crystal & symmetry & system & method & remark & effective mass of electrons [m0] \\
\hline
Rb$_{3}$K$_{3}$H$_{4}$Br$_{2}$ & C2 & - & r2SCAN+D4+SOC & - & 0.65 \\
Mg$_{3}$As$_{2}$O$_{8}$ & Cmce & - & MS-PBEl & - & 0.40 \\
K$_{2}$Fr$_{4}$ICl$_{5}$ & P-3m1 & at 4 gigapascals & SCAN+rVV10 & - & 0.40 \\
ZnSrSSe & R3m & - & SCAN+rVV10 & - & 0.18 \\
MgAlInSiO6 & R3 & - & PBEsol & - & 0.35 \\
TaLaCa$_{2}$O$_{6}$ & R-3 & - & r2SCAN & - & 0.79 \\
CdPb$_{4}$Se$_{2}$Te$_{3}$ & R3m & - & r2SCAN & - & 0.56 \\
NaCs$_{2}$NF$_{6}$ & Fm-3m & at 9 gigapascals & SCAN+rVV10 & - & 1.47 \\
Cu2CaGeS2Se2 & C2 & - & LDA & - & 0.15 \\
rhombohedral selenium & R-3 & at 3 gigapascals & rev-vdW-DF2 & doubtful & 0.16 \\
MgLi$_{2}$I$_{4}$ & Imma & - & r2SCAN & - & 0.45 \\
Rb2SBr4 & I4/mmm & - & rSCAN & - & 0.71 \\
In$_{4}$GaP$_{2}$As$_{3}$ & R3m & - & r2SCAN & - & 0.03 \\
Hf$_{3}$SSe$_{5}$ & P31m & - & vdW-DF2 & - & 0.61 \\
TeAsI & P21/m & +2.4% biaxial strain in the (100) plane & LDA & doubtful & 0.22 \\
C$_{3}$H$_{5}$N$_{3}$O$_{8}$ & Cmc2$_{1}$ & - & r2SCAN+D4 & doubtful & 6.70 \\
Pb7S5SeTe & R3m & - & GAM & doubtful & 0.18 \\
CaPb3Ge2O8 & C2 & +0.5% uniaxial strain along [010] & PBEsol & - & 1.27 \\
Rb$_{6}$H$_{4}$ClF & C2/m & - & PBEsol & - & 0.50 \\
C$_{4}$H$_{9}$Cl$_{2}$F$_{3}$O$_{3}$PSeSb & P2$_{1}$/c & - & HISS+SOC & - & 1.95 \\
Ga2Al4P5As & Cm & +1% biaxial strain in the (001) plane & r2SCAN & - & 0.35 \\
AlNF & C2/m & - & HSE06 & - & 0.63 \\
chalcopyrite copper aluminum ditelluride & - & [001] axis strained by -2.25%, remaining dimensions unchanged & PBEsol+D3 & - & 0.11 \\
GaAlZn$_{2}$Ag$_{2}$Se$_{6}$ & P1 & uniaxial [010] strain of -4.5% & PBEsol & doubtful: the gap is so narrow that the bands may be inverted & 0.08 \\